At the r2SCAN+U level, nickel dichromate in Cmcm shows an enthalpy of formation of -1.54 eV atom⁻¹.
According to r²SCAN, NaZnSnSb in P21 has an enthalpy of formation of -0.26 eV atom⁻¹.
According to r²SCAN, bismuth scandium sulfide (BiScS₃) in P2₁/m has an enthalpy of formation of -1.28 eV atom⁻¹.
At the r2SCAN+rVV10 level, bismuth indium selenide (BiInSe₂) in P6₃/mmc shows an enthalpy of formation of -0.42 eV atom⁻¹.
According to r2SCAN+rVV10, Ca₃LaY₂Se₂S₃I₂ in R3m has an enthalpy of formation of -2.18 eV atom⁻¹.
According to r2SCAN+rVV10, NaInSb4 in C2/c has an enthalpy of formation of -0.18 eV atom⁻¹.
According to r²SCAN, Li2Rh in R32 has an enthalpy of formation of -0.14 eV atom⁻¹.
According to r2SCANh, lanthanum bismuth technetium oxide (LaBiTc₂O₁₀) in P1 has an enthalpy of formation of -1.85 eV atom⁻¹.
According to r²SCAN, calcium beryllium germanide (CaBeGe) in P6₃/mmc has an enthalpy of formation of -0.49 eV atom⁻¹.
At the r²SCAN level, molybdenum technetium carbide (Mo₂Tc₂C) in R-3m shows an enthalpy of formation of 0.12 eV atom⁻¹.
At the r2SCAN+rVV10 level, lanthanum ruthenium chloride (La₄Ru₂Cl) in R-3m shows an enthalpy of formation of -0.76 eV atom⁻¹.
At the r2SCAN+rVV10 level, KGeSb in P63mc shows an enthalpy of formation of -0.33 eV atom⁻¹.
At the r2SCAN+rVV10 level, ScBeAsS in P3m1 shows an enthalpy of formation of -1.30 eV atom⁻¹.
According to r2SCAN+rVV10, Cs₂TeSeS in Cc has an enthalpy of formation of -1.04 eV atom⁻¹.
At the HSE06+D3 level, molybdenum disulphide in P6₃/mmc shows an enthalpy of formation of -0.96 eV atom⁻¹. Experiment gives it a formation enthalpy of -65.8 kcal/mol, or -0.951 eV/atom (298 K).
At the r²SCAN level, lanthanum silver gold oxide (La₂AgAuO₆) in C2/m shows an enthalpy of formation of -1.95 eV atom⁻¹.
At the r²SCAN level, potassium strontium tantalum oxide (KSr₂Ta₃O₉) in P4/mmm shows an enthalpy of formation of -3.11 eV atom⁻¹.
According to HSE06, zinc aluminum tantalum nitride (Zn₂AlTaN₄) in I-4 has an enthalpy of formation of -0.81 eV atom⁻¹.
At the r2SCAN+rVV10 level, MgGe₂As₂Se₂ in R-3m shows an enthalpy of formation of -0.48 eV atom⁻¹.
At the HSE06 level, Li2HfTa2Ir3Ga2As in Imm2 shows an enthalpy of formation of -0.80 eV atom⁻¹.
At the r²SCAN level, nickel beryllium silicide (Ni₃Be₂Si₂) in R-3m shows an enthalpy of formation of -0.46 eV atom⁻¹.
At the r2SCAN+rVV10 level, Ti₃Ru₃P₂S in P-6 shows an enthalpy of formation of -1.03 eV atom⁻¹.
According to r²SCAN, silver chromium thiophosphate in P312 has an enthalpy of formation of -0.47 eV atom⁻¹.
According to r²SCAN, Mn2Si3 in P-4c2 has an enthalpy of formation of -0.12 eV atom⁻¹.